First-principles data

Calculations on B2H6 adsorbed on amorphous HfO2 with 6.7 OH per nm² (1.19 nm² cell) with r2SCAN+rVV10 (remark: one patch of a glass that a learned potential made) yield a shortest distance from the molecule's H to the surface's Hf of 2.84 Å and a net charge of the adsorbed molecule by Bader charge analysis of -0.01 e.